First-principles data

Calculations on the point defect Hf_V^{0} in Hf2Ti2VN5 in #166 (40-atom cell, from the pure elements) with DFT-PBEsol yield a defect formation energy of -1.46 eV.